DFT results

When tetragonal lanthanum beryllium nitride (La2BeN2) in No. 139 is calculated with isotropic Eliashberg theory in PBEsol, the isotropic Eliashberg T_c is 11.6 K.

We ran isotropic Eliashberg theory in PBEsol on tetragonal intermetallic HfAu4 in No. 87 and found that its isotropic Eliashberg T_c is 0.0 K.

We ran isotropic Eliashberg theory in PBEsol on TbSc4S5 in I4/m and found that its isotropic Eliashberg T_c is 6.5 K.